First-principles data

With DFT-LDA, we obtain for a neutral H interstitial in CaTl2Br4 (space group P-1) (35-atom cell) (remark: doubtful: the moment doesn't fit the electron count, so bands are partly filled on this k-mesh) a net spin magnetic moment per cell of 0.634 μ_B and a largest single-site spin moment (m_max) of 0.159 μ_B.
Calculations on monoclinic ordered In₀.₇₅Al₀.₂₅N (space group Pc) with r2SCAN+rVV10 yield a calculated max. energy gap near EF of 0.793 eV and a calculated HOMO-LUMO gap of 0.793 eV.
Calculations on a neutral Te-on-Mn antisite in RbCuMnTe2 (space group Imm2) (30-atom cell, from the pure elements) with DFT (PBEsol) (remark: doubtful: it relaxed to a cell whose proportions differ from the given one's by over 8%) yield a ΔEf of 2.2 eV.
Calculations on Pb substituting for Al in AlVO4 (space group F-43m) (1 in 8) with hybrid DFT (HSE06) yield a calculated max. energy gap near EF of 2.413 eV, a calculated HOMO-LUMO gap of 1.326 eV, a net spin magnetic moment per cell of 1 μ_B and a largest single-site spin moment (m_max) of 0.238 μ_B.
With optPBE-vdW, we obtain for a (100)-oriented monoclinic Pd₂AuAg₂In₂ surface (space group C2/m) (slab thickness = 13.7 Å) (remark: doubtful: it includes the strain energy of another functional's geometry) a specific surface energy of 0.9 J/m².
Calculations on a (112̄0)-oriented PdCoO₂ delafossite surface (slab thickness = 5.6 Å) with PET-OMat-S (machine-learned potential) yield a specific surface energy of 1.3 J/m².
With MACE-MPA-0 (machine-learned potential), we obtain for La3RhO7 (space group Cmcm) a V/N of 15 A^3/atom.
Calculations on hexagonal Hf₂IrAl₃ (space group P6₃/mmc) with hybrid DFT (HSE06) yield a N(E) within ~0.4 eV of EF of 0.604 states/eV per atom.
With hybrid DFT (HSE06), we obtain for a (101̄0)-oriented rhombohedral Ba₂Pt₂Al surface (space group R3̄m) (slab thickness = 7.5 Å) a calculated VBM–CBM gap of 0.0 eV.
Calculations on Ti_Gd in rhombohedral GdNiO₃ (space group R3̄c) (substitution level 1/8) with hybrid DFT (HSE06) yield a spin polarization ratio near the Fermi energy of 100 %, a net spin magnetic moment per cell of 58 μ_B and a largest single-site spin moment (m_max) of 6.940 μ_B.
With r2SCAN+D3(BJ)-ATM, we obtain for Rh_Sn in ilmenite CdSnO₃ (space group R3̄) (substitution level 1/8) (remark: doubtful: it includes the strain energy of another functional's geometry) a substitutional energy of 3.7 eV.
With HISS+SOC, we obtain for a (100)-oriented tetragonal ScZrTaO₆ surface (space group P4₂nm) (slab thickness = 9.6 Å) a calculated VBM–CBM gap of 6.0 eV.
Calculations on neutral Ni_Al in rhombohedral NiAl₆ (space group R3̄) (63-atom simulation cell) with OFR2 yield a N(E) within ~0.4 eV of EF of 0.381 states/eV per atom.
With AM05+SOC, we obtain for cubic Mo₆CoRh (space group Pm3̄) a N(E) within ~0.4 eV of EF of 1.187 states/eV per atom, a largest single-site spin moment (m_max) of 1.060 μ_B and a largest orbital moment magnitude on any atom of 0.087 μ_B.
Calculations on triclinic ordered Rb₁.₅K₀.₅SnI₆ (space group P1) with DFT (PBEsol) yield a CBM effective mass of 0.54 m_e.
With TASK, we obtain for a (110)-oriented monoclinic KLiZnTe₂ surface (space group C2/m) (slab thickness = 8.3 Å) a calculated VBM–CBM gap of 3.4 eV.